When triclinic As₃PNb₄O₁₆ (P1) is calculated with GGA-PBEsol, the mean distance from P to its 3 nearest neighbours is 1.681 Å.
When monoclinic Na₄Mg₄Sb₃P (Cm) is calculated with r²SCAN, the mean distance from P to its 3 nearest neighbours is 2.588 Å and the mean distance from Sb to its 3 nearest neighbours is 2.752 Å.